DFT results

Q: What does r2SCAN give for MnRh4Zn3 (space group Pmmm)?
A: The G is 83 GPa and the elastic modulus is 218 GPa.